Simulation summary

rhombohedral silver bismuth selenide (#166), (01-15) facet by r2SCAN+rVV10 → surface energy 0.52 J/m2
Fe3 Os1 Y2 (#166) by r2SCAN → formation energy -0.11 eV/atom
O16 Ti3 V10 (#166) by r2SCAN+U → volume 10.8 Å³/atom
In1 N5 Ti4 (#166) by r2SCAN → formation energy -1.45 eV/atom
C2 Ca2 Ga1 N5 (#1) by r2SCAN → density 2.94 g/cm³, energy above competing phases 262 meV/atom, cohesive energy 5.31 eV/atom
C2 Mn1 V3 (#7) by r2SCAN → density 6.00 g/cm³, energy above competing phases 115 meV/atom, cohesive energy 5.83 eV/atom, states at Fermi level 0.48 per eV per atom
SrLaAl (Cmcm) by r2SCAN → formation energy -0.25 eV/atom
Pt2 Se6 Sn1 V1 (#58) by r2SCAN+rVV10 → formation energy -0.56 eV/atom
Mo2 N3 W1 (#12) by r2SCAN → volume 11.0 Å³/atom
Ni1 Sb1 Si1 (#14) by r2SCAN → bulk modulus 116 GPa
Br3 Ge1 Rb5 Zn1 (#11) by r2SCAN → formation energy -1.25 eV/atom
N5 Nb2 Sc1 Zn1 (#8) by r2SCAN → volume 12.4 Å³/atom
H30 Li6 Mn5 Nb4 (#82) by r2SCAN → formation energy -0.22 eV/atom
dimolybdenum nitride (#227), double counting: following, bands: r2scan, kelvin: 600 by r2SCAN+DMFT at 600 K → magnetic ions' share of the states at the poorer edge of the gap by DMFT, taken as 0 if there is no gap or a wide band sets it 0.00 %
Na1 O4 Pb2 (#166) by r2SCAN → shear modulus 32 GPa, Young's modulus 84 GPa
Na4Li2ZrTi3Te9 (P3m1) by r2SCAN → volume 26.7 Å³/atom